Calculated properties

According to r²SCAN-D4/SMD//B3LYP-D4, the In–O bond-breaking reaction in the etching of In$_{2}$O$_{3}$ by aqueous HF$_{2}$⁻ with NH$_{4}$⁺, modeled by the In(OH)$_{2}$(H$_{2}$O)-OIn(OH)$_{2}$(H$_{2}$O) cluster (pathway with the new ligand coordinating to the metal first, 3 additional explicit waters, preformed etchant complex at 1 mol/L) (remark: this method missed its lab check; the metal has fewer neighbors than in many solids, so may react far more easily than its film; the metal may hold too few waters; ωB97M-V's barriers on metals are below measured ones; forms with a further bridge, which can be much lower, were left out) has a Gibbs energy barrier at 25 °C (largest rise from the reactants or any minimum reached first, even off the path) of 55.7 kJ/mol and a log10 of the Eyring rate per bond in s⁻¹ (25 °C, 1 mol/L of preassociated etchant) of 3.0.
According to optB86b-vdW on r²SCAN geometries, La diffusing by the vacancy mechanism in titanium silicide Ti$_{5}$Si$_{3}$ [P6$_{3}$/mcm] (replacing titanium, with a titanium-site vacancy as its partner) (remark: not checked against measurements; an upper bound; activation energies built on it missed their lab check) has a migration barrier (along [001]) of 2.97 eV, a upper bound on the migration barrier (in all three dimensions) of 4.56 eV and a top of the highest hop in which the guest moves (above the lowest guest-vacancy pair) of 0.74 eV.
According to rev-vdW-DF2, the reaction 7 Ti5Si3(s) + SiH3N(CH3)2(g) → 11/2 Ti5Si4(s) + 9/2 TiH2(s) + 2 TiC(s) + TiN(s) (remark: not checked against measurements) has an electronic reaction energy of -9.80 eV, a reaction free energy with each gas at 1 bar (200 °C) of -8.61 eV, a reaction free energy with each gas at 1 bar (300 °C) of -8.28 eV and a reaction free energy with each gas at 1 bar (400 °C) of -7.93 eV.
At the r²SCAN+rVV10 level, a single Co adatom on Rh(111) covered by one pseudomorphic Cu layer (remark: not checked against measurements; the slab's magnetism may be an artefact; the added element's arrangement is assumed) shows a hopping diffusion barrier in the easiest direction of 0.053 eV and a barrier for exchange with a surface atom of 0.515 eV.
At the r²SCAN level, monoclinic P21/c Hf$_{0.25}$Zr$_{0.75}$O$_{2}$ with 6.25% cation-site La doping and 1.56% of O sites vacant for charge compensation (zero external stress, random alloy modelled by one Zr$_{23}$Hf$_{7}$La$_{2}$O$_{63}$ SQS) (remark: not checked against measurements) shows a shortest edge of the pseudocubic cell of 5.165 Å, a middle edge of the pseudocubic cell of 5.259 Å and a longest edge of the pseudocubic cell of 5.332 Å.
At the transition-state theory on rev-vdW-DF2 level, Hf/TiN(111) (Ti-terminated, clean), single adatom (remark: the same calculation in r2SCAN+rVV10 missed its lab check on barriers; the search for paths was incomplete; the program warned about an electronic state) shows a rate per path of hopping in the easiest direction (25 °C) of 3.6e+09 s⁻¹, a rate per path of hopping in the easiest direction (100 °C) of 1.1e+10 s⁻¹ and a rate per path of hopping in the easiest direction (250 °C) of 4.3e+10 s⁻¹.
According to PBEsol on HSE06 geometries, the Y–Cu complex (Y$_{\mathrm{Hf}}$–Cu$_{\mathrm{i}}$) in monoclinic HfO$_{2}$ (charge -1, spin 1/2, about C1 symmetry, nucleus: Hf with 7 O at 2.04 to 2.26 Å, 4.28 Å from the atom with the most spin) (remark: hardly checked against measurements for such a metal; this charge is never the stable one; the orbital term is left out, and may be large; the isotropic part lacks core polarization) has an isotropic ¹⁷⁷Hf hyperfine coupling a of 45.9 MHz and an axial ¹⁷⁷Hf hyperfine coupling b (A∥ = a + 2b) of 1.43 MHz.
At the HSE06 ΔSCF on r²SCAN geometries level, an O atom (neighbours Ga at 1.83 Å (which has 4 O), Zn at 1.90 Å (4 O), Zn at 2.08 Å (4 O); 2.6 Å from the defect) at an O vacancy with one H 2.5 Å away (charge -1; as H on metal; the missing O was bonded to 1 Ga and 2 Zn; the metals nearest to the vacant site are Zn at 1.3 Å, Ga at 1.7 Å, Ga at 2.8 Å, Zn at 2.9 Å and Zn at 3.4 Å) in amorphous In-Ga-Zn-O (In:Ga:Zn = 1:3:6) (remark: not checked against measurements; a learned potential made the glass; metals trap two of the electrons, and in HSE06 such forms are almost never as stable as charge +1; without the cell's charged background, about 0.2 eV higher per unit of positive charge) shows a core-level O 1s binding-energy shift (relative to its element's mean in the defect-free film) of -0.53 eV.
According to r²SCAN+rVV10, the band of the bend of CH bonded to two C and Mo (mixed with the in-plane vibration of H bonded to three Mo; the 2nd highest in wavenumber of 3 such; one mode per cell) at the reacting site after the step C5H5* → C5H4* + H* (earlier: Cp is adsorbed alone) on uncovered (110) face of molybdenum (cell covering 1.1 square nanometres) (remark: the product may have lower forms) has a share of the named motion in the band of 37 %.
At the r²SCAN ΔSCF level, an O atom (neighbours Ga at 1.81 Å (which has 4 O), In at 2.15 Å (6 O), In at 2.17 Å (4 O); 2.85 Å from the defect) at an O vacancy holding one H (charge -1; as H on metal; the missing O was bonded to 2 In, 1 Ga and 1 Zn; nearest metals Ga at 2.1 Å, In at 2.1 Å, Zn at 2.5 Å, In at 2.5 Å and In at 3.6 Å) in amorphous In-Ga-Zn-O (In:Ga:Zn = 3:2:1) (remark: not checked against measurements; a learned potential made the glass; metals trap two of the electrons, and in HSE06 such forms are almost never as stable as charge +1; includes a lasting rearrangement of the glass; without the cell's charged background, about 0.2 eV higher per unit of positive charge) shows a core-level O 1s binding-energy shift (relative to its element's mean in the defect-free film) of -0.56 eV.
At the PBEsol ΔSCF on r²SCAN+rVV10 geometries level, a surface O atom (bonded to 3 La, and to Al of the adsorbate; 0.7 Å below the adsorbate-free surface's top heavy atom) beside the adsorbed product of the step O-AlMe(OiPr)* + H2O → O-Al(OH)(OiPr)* + CH4 (earlier: AlMe2(OiPr) monomer binds at O-H and loses Me as CH4) on hydroxyl-terminated hexagonal La$_{2}$O$_{3}$(0001) with a surface OH density of 10.0 nm⁻² (adsorption density 0.83 nm⁻²) (remark: its lab check passed, but had no case like this; one of several forms of this termination; the surface is metastable, as it has a lower form; the product may have lower forms; a little less sure, as it converged slowly) shows a core-level O 1s binding energy (from the vacuum level of the adsorbate-free surface, calibrated to one measured line) of 533.12 eV.
At the optB86b-vdW on r²SCAN geometries level, Cd on Ti's site in Ti2AlN [P63/mmc] (remark: not checked against measurements) shows a solution energy (against bulk Cd and bulk Ti) of 3.54 eV.
According to G0W0@ωB97X-D3(BJ)//ωB97X-D3(BJ), gaseous POCl2 (name: dichlorooxophosphorus) (remark: not checked against measurements) has a binding energy of occupied level 19 (counted from the highest, with levels of like energy grouped) of 31.5 eV.
According to rev-vdW-DF2, solid CB4F6O (SMILES [O+]#C[B-](B(F)F)(B(F)F)B(F)F) (molecular crystal, space group P21/c, 8 formula units per primitive cell) has a mean B-F bond length of 1.342 Å, a mean B-C bond length of 1.497 Å, a mean B-B bond length of 1.703 Å, a shortest intermolecular F-B contact of 2.81 Å, a shortest intermolecular F-C contact of 2.85 Å and a shortest intermolecular F-O contact of 2.80 Å.
At the HISS level, a Si vacancy near the SiO$_{2}$/relaxed Si$_{0.5}$Ge$_{0.5}$(001) interface (interface 2, 4.9 Å into the Si$_{0.5}$Ge$_{0.5}$ layer, first shell 2 Ge + 2 Si, E$_{F}$ at the VBM (Si$_{0.5}$Ge$_{0.5}$), μ_Si from elemental Si) (remark: one site in one model; a nearby site is lower; a lower state of another sort isn't counted; not checked against measurements) shows a formation energy (charge -1) of 4.14 eV.
At the harmonic transition-state theory on optB88-vdW//rev-vdW-DF2 level, SiCl$_{4}$* → SiCl$_{3}$* + Cl* on Si-terminated tetragonal WSi$_{2}$(112) with 14.5 preadsorbed Si atoms/nm² (1.24 nm² of surface per periodic cell) (remark: the same calculation in rev-vdW-DF2 missed its lab check on clean surfaces' barriers; an adsorbed state may be short-lived; the search may have missed a lower arrangement of the layer; the saddle is mainly another motion than the bond's breaking) shows a log10 of the forward rate constant in s⁻¹ (200 °C) of 7.6, a log10 of the forward rate constant in s⁻¹ (300 °C) of 8.4 and a log10 of the forward rate constant in s⁻¹ (400 °C) of 9.0.
According to r²SCAN on HSE06 geometries, the N–Sc complex (N$_{\mathrm{O}}$–Sc$_{\mathrm{Hf}}$) in hafnium zirconium oxide HfZrO$_{4}$ [Pc] (polar orthorhombic phase, Hf and Zr in alternate (001) planes, charge +3, spin 1/2, on the O site with 2 Hf and 1 Zr at a mean 2.11 Å, about C1 symmetry, nucleus: O with 2 Hf at 2.10 to 2.35 Å and 2 Zr at 2.22 to 2.23 Å, 3.61 Å from the atom with the most spin) (remark: in a test radical the isotropic part was over 25% off the all-electron value) has an isotropic ¹⁷O hyperfine coupling a of -3.91 MHz and an axial ¹⁷O hyperfine coupling b (A∥ = a + 2b) of -1.81 MHz.
According to ωB97M-V/C-PCM//B3LYP-D4, the breaking of the Si-N bond of the SiN_x model cluster Si(NH$_{2}$)(OH)$_{2}$-NH$_{2}$ by the H$_{3}$PO$_{4}$/H$_{3}$O⁺ pair in water (extra explicit H2O: 3, etchant: 1 mol/L, preassociated, mechanism: associative) (remark: this method missed its lab check) has a Gibbs energy of the reactant complex relative to the separated reactants (25 °C) of -14.1 kJ/mol, a Gibbs energy of the first transition state relative to the separated reactants (Si-O forms, 25 °C) of -12.7 kJ/mol, a Gibbs energy of the intermediate relative to the separated reactants (adduct, 25 °C) of -85.2 kJ/mol, a Gibbs energy of the second transition state relative to the separated reactants (Si-N breaks and H transfer, 25 °C) of -56.0 kJ/mol and a Gibbs energy of the product complex relative to the separated reactants (25 °C) of -137.1 kJ/mol.
According to RPBE//r²SCAN+rVV10, a reconstructed, initially bare β-Si$_{3}$N$_{4}$(0001) surface with 1.3 HF/nm² adsorbed (simulation cell with a 1.50 nm² cross-section parallel to the surface) has a shift of the vacuum level from the unmodified surface (against the potential deep in the slab) of -0.38 eV.
According to r²SCAN-D4/SMD//B3LYP-D4, the rupture of the Si–N bond of Si(NH$_{2}$)$_{2}$(OH)-N(SiH$_{3}$)$_{2}$ (a molecular model of silicon nitride) by the OH⁻ anion together with the N(CH$_{3}$)$_{4}$⁺ cation in water (explicit solvation by 3 extra waters, 1 molar etchant in preassociated form, associative channel, distinct from the lowest channel identified) (remark: this method missed its lab check; ωB97M-V's Si-N barriers are far below those from measured etch rates) has a Gibbs energy barrier at 25 °C (largest rise from the reactants or any minimum reached first) of 63.7 kJ/mol.
According to rev-vdW-DF2, the reaction Ti(N(CH3)2)3(Cp)* → Ti(N(CH3)2)2(Cp)* + N(CH3)2* on Si-terminated C54-TiSi2(111) precovered with 7.7 CH3 per nm² (1.82 nm² of surface per periodic cell) (remark: this method missed its lab check on clean surfaces' barriers; the barrier may be too high, as the path starts above the reactants' lowest state; the surface itself rearranges; the layer rearranges into a higher form than its reference, and a lower one may exist; it binds differently on the clean surface) has an energy of the transition state less that on the clean surface, both relative to the gas of 2.04 eV.
According to PBEsol on r²SCAN geometries, interstitial Ga in amorphous WN (largest-void insertion with ionic relaxation, mean of the per-site values) (remark: the same calculation in r2SCAN missed its lab check; a learned potential made the glass; some hops end in hardly any well; the glass settled further at some sites; a lower path may be missing; an estimate, as the glass settled further at some sites; other atoms move most in some hops; single hops understate the barrier to diffusion) has a solution energy at the easiest hop's saddle (against bulk Ga) of 2.43 eV.
At the DLPNO-CCSD(T)/CBS//B3LYP-D4 plus ωB97M-V/SMD solvation level, the aqueous hydrolysis of the Si-O bond of the silicon cluster model Si(SiH$_{3}$)$_{3}$-OH (neat H₂O, associative path, 3 added explicit H₂O) (remark: this method missed its lab check) shows a Gibbs energy of the reactant complex relative to the separated reactants (25 °C) of 14.7 kJ/mol, a Gibbs energy of the first transition state relative to the separated reactants (Si-O forms and H transfer, 25 °C) of 115.7 kJ/mol, a Gibbs energy of the intermediate relative to the separated reactants (adduct, 25 °C) of 111.4 kJ/mol, a Gibbs energy of the second transition state relative to the separated reactants (Si-O breaks and 2 H transfers, 25 °C) of 111.9 kJ/mol and a Gibbs energy of the product complex relative to the separated reactants (25 °C) of 15.3 kJ/mol.
According to LAK on r²SCAN geometries, an In atom (bonded to 5 O; to 6 O without the defect; 2.55 Å from the defect) at an O vacancy (charge +2; the missing O was bonded to 1 In and 3 Zn; nearest metals Zn at 2.1 Å, Zn at 2.1 Å, In at 2.5 Å, Zn at 2.8 Å and In at 3.3 Å) in a-In-Zn-O (cation ratio In:Zn = 1:3) (remark: such values missed their lab check, which had only other elements; a learned potential made the glass) has a quadrupole coupling C_Q of ¹¹⁵In of -268 MHz.